* SnGeBi2Sb2Te8, 2D slab: HSE06 (remark: doubtful: it includes the strain energy of another functional's geometry) enthalpy of mixing from the two-dimensional end members SnBiSbTe4 and GeBiSbTe4 of the same structure type 2.616 meV/atom